Calculated properties

Crystal & System & Functional & Remark & Result \\
\hline
splitting of surface-bound SiF₄ into adsorbed SiF₃ and one fluorine adatom on the silicon-terminated (101̄2) face of TaSi₂ precovered with 3.9 chlorine atoms per square nanometer & periodic surface cell of 1.53 square nanometres & optB88-vdW//rev-vdW-DF2 & the same calculation in rev-vdW-DF2 missed its lab check on clean surfaces' barriers & E_TS − E_IS, with the adsorbed reactant as initial state 0.55 eV; E_a,rev (from separately adsorbed products) 0.89 eV; transition-state energy referenced to the vapour-phase reactant 0.19 eV; transition-state destabilisation relative to the clean surface, both energies referenced to the gas (positive = less stable) -0.14 eV \\
the reaction Al(C2H5)Cl* → AlCl* + C2H5* on Al-terminated Ni2Al3(10-11) & - & rev-vdW-DF2 & this method missed its lab check; the barrier may be too low, as DFT didn't follow the whole path & E_TS − E_IS, with the adsorbed reactant as initial state 0.36 eV \\